Computed values

r2SCAN+rVV10 predicts that the reaction AsH2C(CH3)3(g) → AsHC(CH3)3* + H* (dissociative adsorption; AsHC(CH3)3 goes to the In atom and H to the P atom) at two top atoms that face each other across a trough (bare In and bare P) on clean (110)-oriented InP surface (1.47 nm² cell) has a As-In distance at the transition state (a bond that the reaction forms) of 2.68 Å, a H-P distance at the transition state (a bond that the reaction forms) of 1.64 Å, a As-H distance at the transition state (a bond that the reaction breaks) of 1.92 Å and a lower bound on the transition state's imaginary frequency of 455 cm-1.
r2SCAN+rVV10 gives the etch step (*CH2)SiF3 + HF(g) → *CH3 + SiF4(g) (HF breaking the last Si-C back bond) on α-cristobalite SiO2(101) with 4.9 single silanols per nm² (1.63 nm² cell) a highest occupied level of the slab (after the step, with any gaseous product gone, relative to vacuum) of -7.98 eV, a lowest unoccupied level of the slab (after the step, with any gaseous product gone, relative to vacuum) of -1.35 eV and a change in the cell's outward dipole (after the step, with any gaseous product gone, from the surface before the step) of 0.24 e Å.
RPBE ΔSCF on r2SCAN+rVV10 geometries gives a C atom (bonded to F and 2 C, and to Ta of the surface) of intact adsorbed hexafluorobutadiene on distorted form of the adsorbate-free c-TaN(100) surface (coverage 0.65 per nm²) (remark: not checked against measurements; the thin slab distorts; the surface is metastable, as it has a lower form; the slab is probably too thin, so it may be 0.4 eV off; at best metastable, as a reacted form is lower) a core-level C 1s binding-energy shift (relative to C bonded to 2 C and F in gaseous C4F6, after adding the adsorbate-free surface's work function) of -3.92 eV.
HSE predicts that a defect pair of a Ga-on-Hf substitution and a Ga-on-Hf substitution (Ga<sub>Hf</sub>–Ga<sub>Hf</sub>) in ordered Hf<sub>0.5</sub>Zr<sub>0.5</sub>O<sub>2</sub> (Pc) (polar orthorhombic phase, Hf and Zr in alternate (001) planes, charge -1, spin 1/2, about C1 symmetry, nucleus: O with 1 Hf at 2.04 Å, 1 Ga at 2.16 Å, 1 Zr at 2.16 Å and 1 O at 2.27 Å, 2.27 Å from the atom with the most spin) (remark: this charge is never the stable one) has a net p spin on the atom (in its PAW sphere) of 0.224 electrons.
r²SCAN gives F on O's site in amorphous InGaZnO4 (cooled at 3 K/ps) (at an O site originally bonded to Ga at 1.85 Å, Zn at 2.03 Å, Zn at 2.07 Å, Zn at 2.09 Å) (remark: a learned potential made the glass; not checked against measurements; one site in one model) a Fermi level, counted upwards from the conduction band minimum, at which the ion takes two electrons and parts into a neutral O vacancy and a distant ion (charge +1) of 1.09 eV.
RPBE predicts that a 3-atom Mg cluster on H-terminated Ru(0001), H in fcc sites at full monolayer coverage (lowest form found, unreacted with the surface) (remark: the same calculation in r2SCAN+rVV10 missed its lab check) has a binding energy per atom against isolated adatoms (positive if bound) of 0.27 eV, an energy to detach one atom as an isolated adatom of 0.50 eV, an energy per atom relative to the bulk metal of 0.17 eV and a binding energy per atom against free atoms (positive if bound) of 1.16 eV.
RPBE//rev-vdW-DF2 gives adsorbed Al(CH<sub>3</sub>)<sub>2</sub>Cl on the aluminum-terminated (001) surface of θ-phase CuAl<sub>2</sub> precovered by 6.8 iodine atoms per square nanometer (1.46 nm² cell) (remark: the same calculation in rev-vdW-DF2 missed its lab check on clean surfaces; it binds differently on the clean surface) a change in adsorption energy from the clean surface (positive if weaker) of 0.65 eV.
r²SCAN gives InAs (F-43m) (in uniaxial strain normal to (100), lateral lattice held) a distance between the In-As neighbours that the load stretches most (at 15% tensile strain) of 2.784 Å, a distance between the In-As neighbours that the load stretches most (at 18% tensile strain) of 2.813 Å, a distance between the In-As neighbours that the load stretches most (at 21% tensile strain) of 2.843 Å, a distance between the In-As neighbours that the load stretches most (at 24% tensile strain) of 2.873 Å, a distance between the In-As neighbours that the load stretches most (at 27% tensile strain) of 2.903 Å and a distance between the In-As neighbours that the load stretches most (at 30% tensile strain) of 2.934 Å.
DD-r2SCAN gives a defect pair of a substitutional Pt atom and a substitutional Sb atom (Pt<sub>Si</sub>–Sb<sub>Si</sub>) in Si (in its lowest form at each charge) (remark: the spin is unsure) a transition level above valence band (+1/0) of 0.54 eV, a pressure coefficient of the transition level's height above the valence band (+1/0) of 3 meV/GPa and a pressure coefficient of the transition level's depth below the conduction band (+1/0) of -20 meV/GPa.
HSE predicts that a defect pair of an In-on-Hf substitution and a Zr-on-Hf substitution (In<sub>Hf</sub>–Zr<sub>Hf</sub>) in m-HfO<sub>2</sub> (charge 0, spin 1/2, about C1 symmetry, nucleus: In with 7 O at 2.09 to 2.49 Å, part of the defect, 2.49 Å from the atom with the most spin) (remark: the isotropic part lacks core polarization) has a principal ¹¹⁵In hyperfine value (smallest in size) of -123 MHz, a principal ¹¹⁵In hyperfine value (middle in size) of -130 MHz and a principal ¹¹⁵In hyperfine value (largest in size) of -132 MHz.
DFT-LDA gives a bilayer of WSSe (S-W-Se from the bottom) on WSSe (Se-W-S from the bottom) in AbA AbA stacking (under a vertical pressure of 1 GPa, sites lettered from the bottom, anions in capitals) (remark: not checked against measurements) an energy (enthalpy) relative to AbA BcB stacking of 110.12 meV per unit cell and an interlayer spacing between the facing atomic planes of 3.478 Å.
r²SCAN predicts that O trapped at a vacancy of Al in V2AlC (P63/mmc) (O next to 2 Al and 2 V, including the vacancy's formation, O taken from H2O with release of H2, removed Al referred to the pure element) (remark: not checked against measurements) has a solution energy (without zero-point energy) of 1.78 eV and a solution energy (with zero-point energy) of 1.57 eV.
r2SCAN molecular dynamics predicts that the recoil ejection of O from the surface of initially bare TiN(100) slab with O in place of N at 1.4 per nm² (kick along the outward normal to the O atom, which has 5 O-Ti bonds to the surface and lies 0.14 Å below the highest atom, 0.71 nm² cell at 0 K, one trajectory after a recoil of 8.929 eV) has a magnetic moment within the O's atomic spheres (at 55.32 fs) of 1.13 μB and a magnetic moment within the O's atomic spheres (at 71.9 fs) of 1.20 μB.
r2SCAN+rVV10 gives the reaction N-H* + Si3H8 → N-SiH2(SiH3)* + SiH4 (first ligand exchange) on β-Si<sub>3</sub>N<sub>4</sub>(0001) functionalized with 6.0 NH<sub>2</sub> and 6.0 NH per square nanometer (1.50 nm² cell) a highest occupied level of the slab (before the step, relative to vacuum) of -4.24 eV, a lowest unoccupied level of the slab (before the step, relative to vacuum) of -0.54 eV, a highest occupied level of the slab (after the step, with any gaseous product gone, relative to vacuum) of -4.64 eV and a lowest unoccupied level of the slab (after the step, with any gaseous product gone, relative to vacuum) of -0.73 eV.
rev-vdW-DF2 gives SiH<sub>2</sub>Cl<sub>2</sub>* → SiH<sub>2</sub>Cl* + Cl* on Si-terminated TaSi<sub>2</sub>(10-12) with 11.8 Si/nm² preadsorbed (1.53 nm² cell) (remark: not checked against measurements) a reaction energy (each species adsorbed separately) of -1.03 eV.
ωB97M-V/SMD//B3LYP-D4 gives the aqueous Ga(OH)<sub>2</sub>(H<sub>2</sub>O)-PH<sub>2</sub> + H<sub>3</sub>PO<sub>4</sub> reaction (Ga–P cleavage, GaP cluster model) (4 further explicit waters, etchant at 1 mol/L, a path on which the metal first binds the new group) (remark: this method missed its lab check; in ωB97M-V/SMD it lies below a neighboring minimum, so is no barrier from that side; includes the metal's uptake of water; the metal may hold too few waters) a Gibbs energy of the third transition state relative to the separated reactants (Ga-P breaks, 25 °C) of -22.6 kJ/mol.
B3LYP-D4/C-PCM gives the first intermediate in the aqueous cleavage of the Si-O bond of Si(OH)3-OGe(OH)3 (a cluster model of SiGe's oxide) by H2F3⁻ (3 further explicit waters, etchant at 1 mol/L, associative path; at this point: adduct) a Si-O distance (bond to the leaving group) of 1.770 Å, a Si-F distance (new bond) of 1.739 Å and an angle between the new bond and the bond to the leaving group of 179 degrees.
binary-encounter-Bethe (BEB) theory on G0W0 levels//ωB97X-D3(BJ) gives gaseous SiMe2(SH) (name: dimethyl(sulfanyl)silicon) (remark: not checked against measurements) a total electron-impact ionization cross section at 8 eV of 0.0566 Å², a total electron-impact ionization cross section at 10 eV of 0.421 Å², a total electron-impact ionization cross section at 12 eV of 1.21 Å², a total electron-impact ionization cross section at 15 eV of 2.94 Å², a total electron-impact ionization cross section at 20 eV of 6.52 Å² and a total electron-impact ionization cross section at 30 eV of 11.1 Å².
GGA-PBEsol gives diffusion of Al along the boundary of a Σ7 (321)[-111] symmetric tilt bicrystal of fcc Ir (remark: the same calculation in r2SCAN missed its lab check) a segregation energy from its most stable site in bulk Ir (negative if bound) of -0.18 eV.
PBEsol + Kubo-Greenwood predicts that randomly placed Ti atoms on Al sites in RhAl (Pm-3m) (6.1 per 100 lattice sites, or 12% of the Al sites, atoms at rest, averaged over directions) (remark: the extrapolation to zero broadening is over 20% unsure) has a residual resistivity of 75.5 μΩ cm and a residual resistivity per defect concentration of 12 μΩ cm per % of sites.
RPBE//rev-vdW-DF2 gives the reaction Ni(acac)2* → Ni(acac)* + acac* on Ni/Si-terminated NiSi(111) precovered with 7.8 Ni per nm² (1.54 nm² cell, acac: acetylacetonate) (remark: the surface itself rearranges; DFT didn't follow the whole path; the clean surface's value is doubtful; it binds differently on the clean surface) an energy of the transition state less that on the clean surface, both relative to the gas of 0.01 eV.
optB88-vdW//rev-vdW-DF2 predicts that the reaction Al(CH3)3* + MoCl5* → Al(CH3)3Cl* + MoCl4* on Mo(111) (remark: this method puts whole depositions too far uphill) has a reaction energy (each species adsorbed separately) of 0.72 eV.
harmonic transition-state theory on rev-vdW-DF2 gives the surface step Co(acac)3* + O* → Co(acac)2* + CH<sub>3</sub>C(O)<sub>2</sub>CHC(CH<sub>3</sub>)O* on the cobalt (0001) surface (acac: acetylacetonate) (remark: this method missed its lab check on barriers; the barrier may be far too high, as the path may not begin at the reactant's lowest pose; DFT didn't follow the whole path) a log10 of the forward rate constant in s⁻¹ (200 °C, per site at unit coverages) of -6.3, a log10 of the forward rate constant in s⁻¹ (300 °C, per site at unit coverages) of -2.9, a log10 of the forward rate constant in s⁻¹ (400 °C, per site at unit coverages) of -0.5 and a log10 of the backward rate constant in s⁻¹ (300 °C, per site at unit coverages) of 1.3.
r²SCAN gives an In atom (bonded to 5 O; 3.13 Å from the defect) at interstitial H (charge -1; as H on metal; nearest metals Zn at 1.6 Å, Zn at 1.7 Å, In at 3.0 Å, Zn at 3.0 Å and In at 3.1 Å) in indium zinc oxide (amorphous, 1 In per 3 Zn) (remark: such values missed their lab check, which had only other elements; a learned potential made the glass; the structure isn't a minimum in HSE06; usually not the lowest form at this charge) a quadrupole coupling C_Q of ¹¹⁵In of -177 MHz and a field-gradient asymmetry η of 0.81.